DFT results

Calculations on the Fe4Pt4Ni (100) surface (I4/mmm) (film thickness 4.0 Å) with HSE06 hybrid DFT yield a work function of 4.35 eV. Calculations on Ge2SnSiO8 (P-1) with rigid-ion Morse (force field) yield a bulk modulus of 270 GPa. Calculations on the Sc4RhAu2Ag (10-10) surface (R-3m) (film thickness 6.8 Å) with r2SCAN+SOC (remark: doubtful: it includes the strain energy of another functional's geometry) yield a surface energy of 1.40 J/m². Calculations on YPdSn (P31m) with r2SCAN meta-GGA yield a lattice constant a of 7.513 Å and a lattice constant c of 3.999 Å.